First-principles data

| Formula | System | Theory | Remark | Result |
|---|---|---|---|---|
| clean Mo(110) surface after uptake of 14.3 Br atoms/nm² | simulation cell with a 0.84 nm² cross-section parallel to the surface | r²SCAN+rVV10 | a rebuilt layer, which a real surface needn't reach; from a provisional projection | average back-bond ICOHP to Mo before surface modification (bonds that stay intact, surface Mo that receives 2 added Br) -2.27 eV; mean ICOHP per intact Mo–Mo back bond in the modified surface, surface Mo carrying 2 added Br -2.11 eV |
| monolayer MoS2 + 5.7 F/nm² adsorbed | simulation cell with a 1.40 nm² cross-section parallel to the surface | r²SCAN+rVV10 | a rebuilt layer, which a real surface needn't reach; from a provisional projection; its electronic state is in doubt | pre-modification ⟨ICOHP(S–Mo)⟩ over unbroken backbonds of outward-displaced surface S coordinated by 1 added F -3.46 eV; bond-averaged ICOHP after modification between a lifted surface S bound to 1 added F and the Mo neighbours to which it is still back-bonded -2.01 eV |